Simulation summary

formula & space group & functional & result \\
\hline
SnGaBrCl$_2$ & P2$_1$/m & r²SCAN+rVV10 & hole effective mass along a direction 6° from [10−1] 2.0 m0; hole effective mass along a direction 19° from [101] 3.9 m0; m$_h$* along b 4.4 m0 \\
LuK$_3$Cl$_6$ & R-3 & r²SCAN+rVV10 & effective hole mass parallel to the ab plane 7.8 m0; c-axis hole mass m$_h$,c 3.0 m0 \\
YPd2Zn & P63/mmc & r²SCAN & modulus of elasticity in shear 39.0 GPa; E-modulus 105 GPa; Poisson's ratio σ 0.34; density 8.24 g/cm3; bulk modulus 111 GPa; Ranganathan–Ostoja-Starzewski anisotropy index 0.04 \\
ordered Hf$_{0.5}$Ti$_{0.5}$N & P4/mmm & r²SCAN & free-carrier plasma frequency 7.82 eV; RMS Fermi velocity 7.93 ×10⁵ m/s; ρ$_{0λ}$ product 6.53 ×10⁻¹⁶ Ω m²; lowest plasma frequency ω$_p$ 7.81 eV; highest plasma frequency ω$_p$ in any direction 7.82 eV; ρλ product along the best axis 6.42 ×10⁻¹⁶ Ω m² \\
ScPt3In2 & Cmmm & r²SCAN & In 5p PDOS per atom integrated over occupied states 2.2; E$_F$-referenced center of mass of the occupied In 5p partial DOS -4.40 eV \\
CrMnAgS$_4$ & Imma & r²SCAN & volume dependence of the magnetic moment, ∂ln m/∂ln V 0.80; bulk modulus 83.8 GPa \\
CuPd$_{14}$Mg & Amm2 & r²SCAN & free-carrier plasma frequency 4.71 eV; RMS Fermi velocity 3.52 ×10⁵ m/s; ρ$_{0λ}$ product 9.64 ×10⁻¹⁶ Ω m²; lowest plasma frequency ω$_p$ 3.95 eV; highest plasma frequency ω$_p$ in any direction 5.23 eV; ρλ product along the best axis 7.92 ×10⁻¹⁶ Ω m² \\
SnBeAg$_2$S$_4$ & I-42m & r²SCAN & energy separation ΔE to the next valence band 0.00 eV \\